With PET-OMat-S (machine-learned potential), we obtain for the (10-10) LiTbSe2 surface (No. 166) (3.5 Å film) a specific surface energy of 0.6 J m⁻².

Calculations on Y3Mn4Sn4 (Immm) with PET-OMat-S (machine-learned potential) yield a B_0 of 63 GPa.

With HSE12, we obtain for the (101) Nb4ZnSi surface (No. 124) (5.9 Å film) a calculated energy gap of 0.0 eV.

Calculations on a neutral Co-on-Ni antisite in MgCoNi2C (P4/mmm) (30-atom cell) with r2SCAN yield a DOS near E_F (about ±0.4 eV) of 0.614 states/eV per atom.

With vdW-DF-C09, we obtain for the (010) Ca2NiC2 surface (No. 164) (4.4 Å film) a DOS near E_F (about ±0.2 eV) of 0.594 states/eV per atom.

With optB88-vdW, we obtain for the (111) surface of ceria (CeO2) (Fm-3m) (12.5 Å film) an electron affinity χ of 5.3 eV. Measurements on CeO2 (Fm-3m) find an electron affinity of 4 eV (from conduction band minimum versus vacuum).

Calculations on Y2ZnIn (Fm-3m) with LDA yield a DOS near E_F (about ±0.4 eV) of 0.713 states/eV per atom.

With SOGGA, we obtain for a neutral Mg vacancy in Mg2AuIn (P4/mmm) (32-atom cell, from the pure elements) (remark: doubtful: it includes the strain energy of another functional's geometry) a formation energy of 1.4 eV.

With HSE06, we obtain for a (10-11) film of Ba4Au3 (about 9 Å thick, with La for the outermost Ba) a calculated energy gap of 0.0 eV.

Calculations on CdO (Fm-3m) with HSE06+D3(BJ) yield a calculated energy gap of 0.9 eV. Measurements on it find an optical gap of 2.5 eV.

With TM, we obtain for a (001) film of HfTaSi (about 7 Å thick (on the ordered crystal's own axes), with Ti for the outermost Hf) a DOS near E_F (about ±0.2 eV) of 0.722 states/eV per atom.

With r2SCAN, we obtain for the V(Hf) (q = 0) defect (site 1 of 3) in Hf5Te8 (No. 12) (26-atom cell, Hf-rich) a formation energy of 0.2 eV.

With PBEsol, we obtain for the V(H) (q = 0) defect (12-fold site) in Ba2CdH6 (No. 139) (45-atom cell) a net spin magnetic moment per cell of 0.984 Bohr magnetons and a largest atomic spin magnetic moment of 0.029 Bohr magnetons.

With MACE-MPA-0 (machine-learned potential), we obtain for P substituting for O (3-fold site) in AgAlO2 (Pna21) (1 in 16) a substitutional energy of 4.4 eV.

With r2SCAN+D3(BJ)-ATM, we obtain for the Sn(In) defect (5-fold site) in ordered BaMg2In1.5Ga0.5 (No. 21) (1 in 9) a substitutional energy of -0.8 eV.

Calculations on a neutral Cu vacancy in TiCu2Al (P63/mmc) (32-atom cell) with rev-vdW-DF2 yield a DOS near E_F (about ±0.4 eV) of 0.525 states/eV per atom.